When CoAu2CuIn (P3m1) is calculated with PBEsol+DMFT, the largest paramagnetic-state d-shell local moment at long times is 0.901 μB, the largest instantaneous d-electron local moment is 1.577 μB and the quasiparticle mass renormalization is 2.233.

We ran PBEsol+DMFT on tetragonal W3VTi2 (P4/mmm, #123) and found that its largest paramagnetic-state d-shell local moment at long times is 0.192 μB, its largest instantaneous d-electron local moment is 1.772 μB and its quasiparticle mass renormalization is 1.087.

We ran PBEsol+DMFT on trigonal WTaCr2N4 (P3m1, #156) and found that its largest paramagnetic-state d-shell local moment at long times is 0.506 μB, its largest instantaneous d-electron local moment is 1.981 μB and its quasiparticle mass renormalization is 1.270.

When orthorhombic SnNiCuSe4 (Imma, #74) is calculated with PBEsol+DMFT, the largest paramagnetic-state d-shell local moment at long times is 0.303 μB, the largest instantaneous d-electron local moment is 1.121 μB and the quasiparticle mass renormalization is 1.383.

We ran PBEsol+DMFT on trigonal Mn2HfCa3O9 (P-3m1, #164) (at the lattice parameters of Sr3HfMn2O9) and found that its largest paramagnetic-state d-shell local moment at long times is 2.930 μB and its largest instantaneous d-electron local moment is 3.137 μB.

We ran PBEsol+DMFT on tetragonal CuPdZr2 (P4/mmm, #123) and found that its largest paramagnetic-state d-shell local moment at long times is 0.023 μB, its largest instantaneous d-electron local moment is 0.815 μB and its quasiparticle mass renormalization is 1.005.

We ran PBEsol+DMFT on monoclinic SnMoHfS6 (Cm, #8) and found that its largest paramagnetic-state d-shell local moment at long times is 0.516 μB, its largest instantaneous d-electron local moment is 1.881 μB and its quasiparticle mass renormalization is 1.281.

We ran PBEsol+DMFT on tetragonal RuYPO (P4/nmm, #129) ((001) biaxial strain, ε = +0.5%) and found that its largest paramagnetic-state d-shell local moment at long times is 0.055 μB, its largest instantaneous d-electron local moment is 1.442 μB and its quasiparticle mass renormalization is 1.085.

We ran PBEsol+DMFT on tetragonal VTaN (P4/nmm, #129) and found that its largest paramagnetic-state d-shell local moment at long times is 0.162 μB, its largest instantaneous d-electron local moment is 1.819 μB and its quasiparticle mass renormalization is 1.196.

When tetragonal Co4LaCaAs4 (P4/mmm, #123) is calculated with PBEsol+DMFT, the largest paramagnetic-state d-shell local moment at long times is 0.448 μB, the largest instantaneous d-electron local moment is 1.432 μB and the quasiparticle mass renormalization is 1.749.

We ran PBEsol+DMFT on tetragonal CuAlCo2 (P4mm, #99) and found that its largest paramagnetic-state d-shell local moment at long times is 1.072 μB, its largest instantaneous d-electron local moment is 1.671 μB and its quasiparticle mass renormalization is 2.565.

When monoclinic Mo3Ti5C2N2 (C2, #5) is calculated with PBEsol+DMFT, the largest paramagnetic-state d-shell local moment at long times is 0.115 μB, the largest instantaneous d-electron local moment is 1.764 μB and the quasiparticle mass renormalization is 1.178.

We ran PBEsol+DMFT on orthorhombic Si3NbO8 (Cmmm, #65) and found that its largest paramagnetic-state d-shell local moment at long times is 0.209 μB, its largest instantaneous d-electron local moment is 1.471 μB and its quasiparticle mass renormalization is 1.214.

We ran PBEsol+DMFT on CrHfCN (P21/c) and found that its largest paramagnetic-state d-shell local moment at long times is 2.602 μB and its largest instantaneous d-electron local moment is 2.959 μB.

We ran PBEsol+DMFT on monoclinic Rh2MnSe4 (C2/m, #12) (at the lattice parameters of CoRh2Se4) and found that its largest paramagnetic-state d-shell local moment at long times is 4.099 μB and its largest instantaneous d-electron local moment is 4.182 μB.

When Co3PtNi2 (I41/amd) is calculated with PBEsol+DMFT, the largest paramagnetic-state d-shell local moment at long times is 1.104 μB, the largest instantaneous d-electron local moment is 1.714 μB and the quasiparticle mass renormalization is 2.639.

When trigonal CuPd2Pt3 (P-3m1, #164) (external pressure of 3 GPa) is calculated with PBEsol+DMFT, the largest paramagnetic-state d-shell local moment at long times is 0.102 μB, the largest instantaneous d-electron local moment is 0.732 μB and the quasiparticle mass renormalization is 1.071.

When TaPd (P4/nmm) is calculated with PBEsol+DMFT, the largest paramagnetic-state d-shell local moment at long times is 0.020 μB, the largest instantaneous d-electron local moment is 0.821 μB and the quasiparticle mass renormalization is 1.008.

When WNi7 (I4/mmm) is calculated with PBEsol+DMFT, the largest paramagnetic-state d-shell local moment at long times is 0.258 μB, the largest instantaneous d-electron local moment is 1.043 μB and the quasiparticle mass renormalization is 1.734.

When tetragonal Al6Fe5Mn (P4/mmm, #123) ([110]–[001] shear strain: +1.12%) is calculated with PBEsol+DMFT, the largest paramagnetic-state d-shell local moment at long times is 2.100 μB and the largest instantaneous d-electron local moment is 2.636 μB.

When orthorhombic Mn2ScB6 (Immm, #71) (at the lattice parameters of YMn2B6) is calculated with PBEsol+DMFT, the largest paramagnetic-state d-shell local moment at long times is 0.692 μB, the largest instantaneous d-electron local moment is 2.008 μB and the quasiparticle mass renormalization is 1.813.

We ran PBEsol+DMFT on tetragonal RuHf3Ba4O12 (P4/mmm, #123) and found that its largest paramagnetic-state d-shell local moment at long times is 1.466 μB, its largest instantaneous d-electron local moment is 1.950 μB and its quasiparticle mass renormalization is 3.558.

When WNi4 (I4/m) is calculated with PBEsol+DMFT, the largest paramagnetic-state d-shell local moment at long times is 0.086 μB, the largest instantaneous d-electron local moment is 1.043 μB and the quasiparticle mass renormalization is 1.373.

We ran PBEsol+DMFT on tetragonal AgFe2Se2 (I4/mmm, #139) (at the lattice parameters of Fe2TlSe2) and found that its largest paramagnetic-state d-shell local moment at long times is 2.461 μB and its largest instantaneous d-electron local moment is 2.721 μB.

When tetragonal GaNi6Mg (P4/mmm, #123) (at the lattice parameters of MgPt6Ga) is calculated with PBEsol+DMFT, the largest paramagnetic-state d-shell local moment at long times is 0.537 μB, the largest instantaneous d-electron local moment is 1.038 μB and the quasiparticle mass renormalization is 2.749.

When CsCl-type CoSi (+0.8% [001] uniaxial strain) is calculated with PBEsol+DMFT, the largest paramagnetic-state d-shell local moment at long times is 0.268 μB, the largest instantaneous d-electron local moment is 1.316 μB and the quasiparticle mass renormalization is 1.468.

We ran PBEsol+DMFT on trigonal MoW5N6 (P3m1, #156) and found that its largest paramagnetic-state d-shell local moment at long times is 0.126 μB, its largest instantaneous d-electron local moment is 1.752 μB and its quasiparticle mass renormalization is 1.021.

We ran PBEsol+DMFT on Hf2ZrVN4 (Pmmm) and found that its largest paramagnetic-state d-shell local moment at long times is 2.191 μB and its largest instantaneous d-electron local moment is 2.556 μB.

When tetragonal Al2Fe5Cr (I4/mmm, #139) is calculated with PBEsol+DMFT, the largest paramagnetic-state d-shell local moment at long times is 1.918 μB and the largest instantaneous d-electron local moment is 2.386 μB.

We ran PBEsol+DMFT on rhombohedral Pd2Co7Y3 (R-3m, #166) and found that its largest paramagnetic-state d-shell local moment at long times is 0.578 μB, its largest instantaneous d-electron local moment is 1.543 μB and its quasiparticle mass renormalization is 1.917.

When tetragonal Ru8Nb (I4/mmm, #139) is calculated with PBEsol+DMFT, the largest paramagnetic-state d-shell local moment at long times is 0.135 μB, the largest instantaneous d-electron local moment is 1.696 μB and the quasiparticle mass renormalization is 1.204.

When tetragonal Zn3Pt12Cr (P4/mmm, #123) ((001) in-plane biaxial strain of -1.5%, no out-of-plane cell relaxation) is calculated with PBEsol+DMFT, the largest paramagnetic-state d-shell local moment at long times is 3.189 μB and the largest instantaneous d-electron local moment is 3.523 μB.